{"formula": "intermetallic AuAg2Zn", "sg": "P4/mmm, no. 123", "case": "on the lattice of AuCu2Zn", "xc": "HSE06", "remark": "without LO-TO splitting", "highest zone-center phonon frequency [cm⁻¹]": 249}